| formula | symmetry | case | theory | remark | result | measured |
|---|---|---|---|---|---|---|
| PbSnO$_2$ | P4mm | sheet, number of layers: 2 | DFT (LDA) | doubtful | electron affinity 4.46 eV | - |
| BaPbHfSnO$_6$ | I-4 | - | DFT-PBE | - | formation energy -2.34 eV/atom | - |
| tetrataenite (NiFe) | - | (110) surface, 5.3-Å-thick slab | PET-OMat-S (machine-learned potential) | - | surface energy 2.49 J/m2 | - |
| Cu$_2$Al$_3$ | P-3m1 | - | DFT (LDA) | - | density of states within about 0.2 eV of the Fermi level 0.259 states/eV per atom | - |
| LuGaO$_3$(11-20) | R3c | 8.1-Å-thick slab | DFT-r2SCAN | - | ionization energy 6.65 eV | - |
| VCl$_3$ | - | sheet | DFT-PBE | - | largest spin moment on one atom 1.789 μB | - |
| ilmenite-type MnGeO$_3$ | - | substitutional Bi impurity at the Ge site, on 1 of 8 sublattice sites | DFT-PBEsol | - | computed widest gap near the Fermi level 0.729 eV; computed gap between filled and empty levels 0.000 eV | - |
| YSc$_2$N$_3$ | I4/mmm | substitutional O impurity at the N site (next to 5 Sc and 1 Y), on 1 of 15 sublattice sites | DFT-r2SCAN | - | substitution energy -3.05 eV | - |
| Mn$_2$SSe | R-3m | substitutional Br impurity at the Se site, on 1 of 7 sublattice sites | DFT-PBEsol | - | lattice constant a 3.644 Å; lattice constant c 17.77 Å; mean distance from the doped site to its 6 nearest neighbours 2.858 Å; change in volume per atom -0.256 % | - |
| HfSn$_2$S$_4$Se$_2$ | Cm | sheet, 1 layer thick | PBE+D3(BJ) | doubtful | electron affinity 5.63 eV | - |
| BaSrHf₂Pt₄Bi₄ | R3m | - | PET-MAD-S 1.6 (machine-learned potential) | - | shear modulus (Hill average) 29.96 GPa; Young's modulus (Hill average) 78.03 GPa; elastic constant C11 125.3 GPa; elastic constant C12 57.81 GPa; elastic constant C13 40.59 GPa; elastic constant C33 82.47 GPa | - |
| 1T-HfS$_2$ | P-3m1 | sheet, number of layers: 2 | DFT-PBEsol | - | computed smallest direct gap 1.970 eV | - |
| Cs$_4$RbCa$_2$As$_3$ | I4/mmm | - | DFT-PBE | - | elastic constant C44 7.63 GPa; highest zone-centre vibration of the computed cell 174.1 cm⁻¹; energy of mixing from Rb5Ca2As3 and Cs5Ca2As3 in the I4/mmm structure 4.284 meV/atom; Poisson's ratio (Hill average) 0.255; longitudinal speed of sound in a polycrystal 2.819 km/s; transverse speed of sound in a polycrystal 1.616 km/s | - |
| WGeSi | I4mm | neutral Si vacancy, cell size N$_{atoms}$ = 27 | DFT-PBE | - | mean outward shift of the defect site's first shell of neighbours -0.014 Å; largest shift of a host atom 0.228 Å | - |
| Ru$_2$CoNi$_3$Al$_6$ | Cmmm | - | DFT-PBEsol | doubtful: it includes the strain energy of another functional's geometry | formation energy -0.64 eV/atom | - |
| diamond cubic Si | Fd-3m | - | HSE06@PBE | - | computed band gap 1.13 eV | band gap = 1.11 eV (300 K) |